{"formula": "an O vacancy with added 2 F near the interface of amorphous Al2O3 on SnO(001)", "case": "2.7 Å into the SnO from interface 1", "xc": "r2SCAN+rVV10", "remark": "one site in one model; shallow levels aren't counted; its depth differs with its charge", "stable charge across the gap of SnO [e]": 0.00}